HSE06 on r2SCAN+rVV10 geometries predicts that Pca2₁ ZrO2 with 6.25% La on cation sites, compensated by vacancies on 1.56% of O sites (epitaxially strained to the (111) plane of the polar phase at -3% biaxial strain, in its own lowest-energy orientation, single Zr30La2O63 SQS) (remark: not checked against measurements) has a calculated band gap Eg (counting any defect levels) of 5.09 eV.
HSE06 on r2SCAN+rVV10 geometries gives wurtzite-type AlN with beryllium substituted on 16.7% and silicon on 16.7% of the cation sites (stress-free, single Al32Be8Si8N48 special quasirandom structure, lowest-barrier path found without constraints for polarization reversal in 48 formula units) a calculated band gap Eg (at the transition state) of 4.85 eV.
r2SCAN+rVV10 gives the 180° domain wall on (11-20) in R3c LiNbO3 (the Y wall, at -1% biaxial strain across the polar axis) (remark: not checked against measurements) a calculated band gap Eg (of a single domain, on the supercell's k-mesh) of 4.02 eV, a calculated band gap Eg (with the walls, on the supercell's k-mesh) of 3.55 eV, a ΔE_VBM relative to a single domain of 0.08 eV and a ΔE_CBM (vs. single domain) of -0.39 eV.
HSE06 on r2SCAN+rVV10 geometries gives tetragonal (P42/nmc) ZrO2 co-doped with 6.25 at.% La and 6.25 at.% Nb (cation basis) (epitaxially strained to the (001) plane of the polar phase at -2% biaxial strain, in its own lowest-energy orientation, single Zr28La2Nb2O64 SQS) (remark: not checked against measurements) a calculated band gap Eg (counting any defect levels) of 4.81 eV.
HSE06 on r2SCAN+rVV10 geometries gives wurtzite GaN with Mg on 12.5% of the cation sites and W on 4.17% of the cation sites (stress-free, one quasi-random Ga40Mg6W2N48 cell) (remark: this method missed its lab check) a calculated band gap Eg (counting any defect levels) of 2.44 eV.
HSE06 on r2SCAN+rVV10 geometries gives an antiparallel bilayer of H-WTe2 on GaS in AbbA CbC stacking (sites lettered from the bottom, anions in capitals, strained to a common lattice) (remark: not checked against measurements) a calculated band gap Eg of 1.40 eV.
HSE06 on r2SCAN+rVV10 geometries gives sphalerite-structure GaN:(Be,Ti) with 4.17 at.% Be and 4.17 at.% Ti relative to all cations (stress-free, Ga44Be2Ti2N48 SQS supercell, one configuration) (remark: this method missed its lab check) a calculated band gap Eg (counting any defect levels) of 3.19 eV.
HSE06 on r2SCAN+rVV10 geometries predicts that wurtzite-type ZnO with lithium substituted on 8.33% and boron on 8.33% of the cation sites (stress-free, Zn40Li4B4O48 SQS supercell, one configuration) (remark: this method missed its lab check) has a calculated band gap Eg (counting any defect levels) of 2.68 eV.
HSE06 on r2SCAN+rVV10 geometries gives polar orthorhombic (Pca21) HfO2 with N on 3.12% of the anion sites and compensating vacancies on 1.56% of the O sites ((001) film at -2% biaxial strain, Hf32O61N2 cell, lowest unconstrained path found for polarization reversal in 32 formula units) a calculated band gap Eg (at the transition state) of 4.55 eV.
HSE06 on r2SCAN+rVV10 geometries predicts that a perovskite cell of 8 SrTiO3 units with co-substitution of 4 Sr by Na and 4 Ti by Nb (single SQS, zero stress, space group P1) (remark: not checked against measurements) has a calculated band gap Eg of 3.33 eV.
r2SCAN+rVV10 gives a superlattice of alternating (110) layers of perovskite SrTiO3 and SrSnO3 (alternating 1 and 1 cation planes, zero stress, space group P21) (remark: not checked against measurements) a calculated band gap Eg of 3.61 eV.
r²SCAN predicts that layered hexagonal phase of AlN containing magnesium at 8.33% and hafnium at 8.33% of the cation sites, constrained to stay flat (epitaxially strained to the (0001) plane of the wurtzite phase at 0% biaxial strain, single Al40Mg4Hf4N48 SQS) (remark: the same calculation in HSE06 missed its lab check) has a calculated band gap Eg (counting any defect levels) of 2.36 eV.